Task: estimate the r²SCAN+rVV10 result for a slab model of the orthorhombic Pca21 Hf0.5Zr0.5O2 (101) surface (free-standing, 8 cation layers) (polar axis c, Hf and Zr in alternate planes, with 1 × (3 O replaced by 2 N) on each face per 37 Å² cell, faces named by its polarization as cut) (remark: not checked against measurements; the film left that phase as it relaxed, and what it became depends on the search).
Answer: avg. bond length (cation layer no. 7 from the +P surface) 2.152 Å and avg. bond length (cation layer no. 8 from the +P surface) 2.056 Å